First-principles data

Crystal & Space group & Method & Formation enthalpy [eV atom⁻¹] & experimental value \\
\hline
Rb6BaPb8O12 & R3 & r2SCAN meta-GGA & -1.45 & - \\
Th2S3-type dititanium trioxide & - & r2SCAN+U & -3.06 & Ti2O3 (R-3c): formation enthalpy -1520 kJ/mol, or -3.151 eV/atom (298 K) \\
C40 tantalum disilicide & - & r2SCAN meta-GGA & -0.46 & formation enthalpy -28 kcal/mol (approximate value) \\
Zr$_8$Tc & R32 & r2SCAN meta-GGA & 0.02 & - \\